According to HSE06 hybrid DFT, V_O with 2 added H near the a-Al2O3/a-In3GaZn2O8 interface (in the amorphous Al2O3, 0.4 Å away from interface 2) (remark: one site in one model; a nearby site is lower; a lower state of another sort isn't counted; includes a wider rearrangement of the stack; a lower structure may be missing; not checked against measurements) has a binding energy (positive if bound) relative to 2 separate atoms of interstitial H 5.8 Å into the amorphous Al2O3 (Fermi level at the CBM of amorphous In3GaZn2O8) of -0.12 eV.
According to scalar-relativistic r2SCAN, an isolated neutral Y–Cd atom pair (lowest-energy state found, zero impact parameter, as a function of c.m. collision energy) (remark: not checked against measurements) has a distance of closest approach (at 1 eV) of 2.370 Å, a distance of closest approach (at 3 eV) of 2.127 Å, a distance of closest approach (at 10 eV) of 1.803 Å, a distance of closest approach (at 30 eV) of 1.495 Å, a distance of closest approach (at 100 eV) of 1.179 Å and a distance of closest approach (at 300 eV) of 0.927 Å.
According to r2SCAN on r2SCAN+rVV10 geometries, the reaction B-N + NH3 → B-NH2 + H-N of one molecule with one B-N bond in sp²-bonded amorphous phase of BN (3 typical bonds, averaged) (remark: barely checked against measurements; the glass is a bond-switching model; probably about 0.2 eV too low, to judge by coupled cluster on molecules; at some sites the attacked bond doesn't fully break; at some sites it includes the molecule's move from another atom, where it may react more easily; at some sites the molecule is no longer intact at the start) has an activation barrier (from the molecule's lowest state beside the bond) of 1.93 eV.
At the r2SCAN+rVV10 level, the etch step (*O)3Si(NH2) + H2O(g) → (*O)2Si(NH2)(OH) + *OH (H2O breaking the Si-O back bond) on OH-terminated SiO2(101) (α-cristobalite, single silanols, 4.9 OH nm⁻²) (lateral cell size: 1.63 nm²) shows a highest occupied level of the slab (before the step, relative to vacuum) of -7.46 eV, a lowest unoccupied level of the slab (before the step, relative to vacuum) of -1.41 eV and a change in the cell's outward dipole (at the transition state, from the surface before the step) of -0.05 e Å.
According to r2SCAN-D4//ωB97X-D3(BJ), electron-impact ion-pair formation from gas-phase TaHF2 giving TaF2⁺ and H⁻ (remark: not checked against measurements; a ground state's spin is unsure) has a thermochemical threshold energy at 0 K of 10.48 eV.
According to rev-vdW-DF2, the reaction COOH* → COH* + O* on Ru(0001) (remark: this method missed its lab check) has an activation barrier from the adsorbed reactant of 1.15 eV.
At the r2SCAN-D4/SMD//B3LYP-D4 level, acidic Si–N hydrolysis (cluster: Si(CH2SiH3)(OH)2-NHSiH3, model for: SiCN, etchant: aq. H3O⁺) (associative attack at 1 molar etchant, with 3 more water molecules included explicitly) (remark: this method missed its lab check) shows a Gibbs energy of the reactant complex relative to the separated reactants (25 °C) of 18.4 kJ/mol, a Gibbs energy of the first transition state relative to the separated reactants (Si-O forms, 25 °C) of 41.4 kJ/mol, a Gibbs energy of the intermediate relative to the separated reactants (adduct, 25 °C) of 27.8 kJ/mol, a Gibbs energy of the second transition state relative to the separated reactants (Si-N breaks and H transfer, 25 °C) of 37.3 kJ/mol and a Gibbs energy of the product complex relative to the separated reactants (25 °C) of -31.3 kJ/mol.
At the LAK on r2SCAN geometries level, an O atom (bonded to 2 Ga and 1 Zn at 1.88 to 2.04 Å) in amorphous In-Ga-Zn oxide (In:Ga:Zn = 1:3:2) (defect-free, quenched sample 5) (remark: such values missed their lab check; a learned potential made the glass) shows a quadrupole coupling C_Q of ¹⁷O of 3.01 MHz.
At the harmonic transition-state theory on RPBE//rev-vdW-DF2 level, the reaction TaCp2* → Ta(cyclo[CCHCHCHCH])(Cp)* + H* on Si-terminated TaSi2(10-12) (remark: the surface itself rearranges) shows a log10 of the forward rate constant in s⁻¹ (200 °C) of 7.6, a log10 of the forward rate constant in s⁻¹ (300 °C) of 8.5, a log10 of the forward rate constant in s⁻¹ (400 °C) of 9.1 and a log10 of the backward rate constant in s⁻¹ (300 °C, per site at unit coverages) of 1.4.
According to B2GP-PLYP-D3(BJ)//ωB97X-D3(BJ), the gas-phase dissociation ScCl3(NCMe) → ScCl3 + MeCN (NCMe: acetonitrile) (remark: not checked against measurements) has a bond dissociation energy at 0 K of 1.47 eV.
At the PBE0-D3(BJ)//ωB97X-D3(BJ) level, gaseous FeCp(CO)⁺ (quintet, cation of: carbonyl(cyclopentadienyl)iron) (remark: the singlet is spin-contaminated, so the true gap may differ much; a ground state's spin is unsure) shows an electronic energy of the singlet relative to the quintet of 0.65 eV.
At the optB88-vdW//rev-vdW-DF2 level, the elementary step CHCHCCO* + * → C2H2* + CCO* on Cu(111) (remark: not checked against measurements) shows a reaction energy (each species adsorbed separately) of 0.26 eV.
According to r2SCAN on r2SCAN+rVV10 geometries, intact adsorbed ZrCl4 on Si0.5Ge0.5(100)-(2×1), with one H on each dimer atom (coverage 0.82 per nm²) (remark: one random arrangement of the alloy) has a shift of the vacuum level by the adsorbate (relative to the adsorbate-free surface) of 0.40 eV.
At the RPBE on rescaled rev-vdW-DF2 geometries level, substitutional P on one Si site 1.5 Å below the Si-terminated CoSi2(111) surface (remark: the same calculation in rev-vdW-DF2 missed its lab check on pure metals; the thin clean slab is slightly more stable with its upper planes slid) shows a substitution energy (P taken from gaseous PH3 minus 3/2 H2, Si returned to solid Si) of 0.23 eV and a segregation energy (from the like site 6.1 Å deep, negative if this site is favored) of -0.03 eV.
According to transition-state theory on HSE06-D3(BJ)//r2SCAN+rVV10 with a CCSD(T) cluster correction, the etch step (*Si)(*SiH)2SiH + HF(g) → (*SiH)2SiHF + *SiH (HF breaking the Si-Si back bond) on Si(110), with one H on each top Si atom (1.25 nm² cell) (remark: r2SCAN+rVV10 missed its lab check on barriers) has a log10 of the rate of crossing the barrier in s⁻¹ (from the gas at 1 Torr, per free site, 25 °C) of -30.9, a log10 of the rate of crossing the barrier in s⁻¹ (from the gas at 1 Torr, per free site, 250 °C) of -16.2, a log10 of the rate of crossing the barrier in s⁻¹ (from the gas at 1 Torr, per free site, 600 °C) of -8.3 and a log10 of the rate constant of crossing the barrier in s⁻¹ (from the adsorbed state, 25 °C) of -24.0.
According to r2SCAN meta-GGA, θ-CuAl2 symmetric tilt grain boundary (101)[010] with substitutional Ru on Cu sites (with 4.34 solute atoms per square nanometre) (remark: a lower structure of the clean boundary exists) has a shortest Ru-Al distance of 2.43 Å, a shortest Ru-Cu distance of 2.57 Å, a Bader charge of the Ru solute of -4.19 e and an expansion normal to the boundary, relative to the clean one of 0.25 Å.
According to B3LYP-D4/C-PCM with no outer waters, [MoO2(H2PO4)2(OH)(H2O)]− in water (distorted octahedral, singlet, ligand bound by 2 phosphoryl O, protonated at phosphoryl O ×4; ligand, in any protonation state: phosphate) has a highest harmonic wavenumber of 3800 cm-1.
At the r2SCAN+rVV10 level, single Cu atom on freestanding pristine monolayer 1T-SnS2 (activated state for permeation through the membrane) shows a distance from the sheet's mid-plane of 0.00 Å, a Bader charge of Cu of 0.29 e, a shortest Cu-S distance of 2.15 Å, a shortest Cu-Sn distance of 2.39 Å and a deformation energy of the sheet of 2.31 eV.
According to rev-vdW-DF2, gaseous Ru(C12H17O)(C5Me5) (C12H17O has SMILES C=C(C)C=C1C=C([O-])CC(C)(C)C1) (from the crystal with space group P21/c, 4 formula units per primitive cell) has a dipole moment of 5.28 D and a mean Ru-C bond length of 2.204 Å.
According to ωB97X-D3(BJ), gaseous AlH2(vinyl) (name: dihydrido(vinyl)aluminium) has a Hirshfeld charge on the Al atom of 0.52 e, a Hirshfeld charge on each lone H on the central Al of -0.16 e and a Hirshfeld charge on the vinyl ligand of -0.19 e.
At the CCSD(T)//ωB97X-D3(BJ) level, the gas-phase dissociative electron attachment e⁻ + WMe4 → WMe3⁻ + CH3 (remark: not checked against measurements) shows a thermochemical threshold energy at 0 K of 2.49 eV.
According to HSE06 hybrid DFT, a substitutional Ge impurity at the Zn site in zinc-blende ZnSe (Δμi = 0 for all elements, relative to the elemental phases) (remark: not checked against measurements) has a formation energy with Fermi level in mid gap of 2.48 eV, a most stable charge with Fermi level in mid gap of 1 e, a formation energy with Fermi level at valence band top (charge +2) of 0.17 eV, a formation energy with Fermi level at valence band top (charge +1) of 1.26 eV and a formation energy with Fermi level at valence band top (charge 0) of 2.58 eV.
At the LAK on r2SCAN geometries level, a Ga atom (neighbours O at 1.84, 1.85, 1.86 and 1.93 Å; nearest metal Zn at 2.92 Å; 4.05 Å from the defect) at an O vacancy (charge +1; the missing O was bonded to 1 In and 2 Ga; nearest metals Ga at 1.5 Å, Ga at 1.7 Å, In at 2.4 Å, In at 3.4 Å and In at 3.7 Å) in amorphous InGaZnO4 (cooled at 270 K/ps) (remark: not checked against measurements; a learned potential made the glass; the isotropic part lacks core polarization; this form is never the stable one in HSE06) shows an isotropic ⁶⁹Ga hyperfine coupling of 97.0 MHz, a principal ⁶⁹Ga hyperfine value (smallest in size) of 92.0 MHz, a principal ⁶⁹Ga hyperfine value (middle in size) of 92.0 MHz and a principal ⁶⁹Ga hyperfine value (largest in size) of 107 MHz.
At the transition-state theory on rev-vdW-DF2//r2SCAN+rVV10 level, the reaction [C4H9O3P]H* + MoO2Cl2 → [C4H9O3P]MoO2Cl* + HCl at a full inhibitor layer of butylphosphonic acid (bound by BuPO3H2 → PC4H10O3* + ½ H2; 5.6 per nm²), less one molecule per cell, on clean TiN(100) surface (A = 1.78 nm², P = 10 Pa) (remark: not checked against measurements; from a constrained structure, not a true saddle; the top may be a constrained point on the way into the layer; with estimated vibrations) shows a log10 of the reverse rate constant in s⁻¹ (400 °C) of 11.5 and a log10 of the reaction probability per collision (400 °C) of -8.2.
At the ωB97X-D3(BJ) level, gaseous GeBr4⁺ (doublet, cation of: germanium tetrabromide) shows a Hirshfeld charge on the Ge atom of 0.39 e, a least positive Hirshfeld charge on one Br atom of 0.09 e, a most positive Hirshfeld charge on one Br atom of 0.22 e, a Hirshfeld spin population on the Ge atom of 0.01, a lowest Hirshfeld spin population on one Br atom of -0.01 and a highest Hirshfeld spin population on one Br atom of 0.50.
According to LAK on r2SCAN geometries, R3m-structured InGaZnO4 with 7.7×10²⁰ Y atoms per cubic centimeter in place of 6.25% of its Ga atoms (periodically doped crystal, Ga and Zn segregated by layer, neutral dopants, cell held at the pristine r2SCAN size and shape, no spin-orbit interaction) (remark: not checked against measurements) has a dopant scattering potential for electrons (rms matrix element times cell volume, between states 0.60 Å⁻¹ apart and 1.09 eV from the band edge) of 45 eV Å³.
At the r2SCAN+rVV10 level, the reaction HfCl4 → HfCl3* + Cl* on OH-terminated disordered RuO2 layer on Ru(0001) at 3.8 OH/nm², modelling native ruthenium oxide (1.57 nm² periodic slab model) (remark: not checked against measurements; a structure isn't fully relaxed; one patch of a glass that a learned potential made) shows a reaction energy (from the separated reactants to the adsorbed products) of -2.77 eV.
At the r2SCAN on HSE06 geometries level, a C-site vacancy in 4H-SiC (space group P63mc) (4H polytype, charge +1, spin 1/2, on the quasi-cubic site of C, about Cs symmetry, nucleus: Si with 3 C at 1.85 to 1.90 Å, with the most spin) shows a net spin on the atom (in its Voronoi cell) of 0.192 electrons.
At the r2SCAN+rVV10 level, orthorhombic Pca2_1 HfO2 with La and Sc on 6.25% and 6.25% of the cation sites and compensating V_O on 3.12% of the O sites (mechanically free, single Hf28La2Sc2O62 SQS, monodomain, long axis as 1, polarization as 3, sign of P taken from the fluorite reference) (remark: not checked against measurements) shows an elastic constant C11 of 359 GPa, an elastic constant C22 of 359 GPa, an elastic constant C33 of 367 GPa, an elastic constant C23 of 118 GPa, an elastic constant C13 of 108 GPa and an elastic constant C12 of 136 GPa.
At the a mean-field microkinetic model on rev-vdW-DF2 (worse than guessing on published processes) level, thermal AB-cycle ALD of CoSi (A = CoCl2, B = SiH2Cl2) on Co/Si-terminated CoSi(100) (doses: 10 Pa for 2 s then 100 Pa for 10 s, with 5 s purges) (remark: this model missed its lab check; growth from the precursor alone may be false; some by-products' volatility is assumed; no growth of CoSi; that may be false, as this functional puts deposition too far uphill; not yet steady; growth may be false, as a reactant would probably just condense) shows a net Co growth per cycle (100 °C) of 0.0067 atoms/nm² and a net Si growth per cycle (100 °C) of 0.013 atoms/nm².
According to a collision-limit estimate on ωB97M-V//PBE0-D3(BJ), the gas-phase reaction Ti(OMe)4(NH3) → Ti(OMe)4 + NH3 (remark: not checked against measurements) has a log10 of an upper bound on the high-pressure rate constant in s⁻¹ (200 °C) of 12.3 and a log10 of an upper bound on the high-pressure rate constant in s⁻¹ (300 °C) of 13.0.
At the HSE06 on r2SCAN geometries level, the I2 stacking fault on (0001) in a random wurtzite Ga0.25Al0.75N alloy (without segregation) (remark: the same calculation in r2SCAN missed its lab check) shows a fault energy of 161 mJ/m².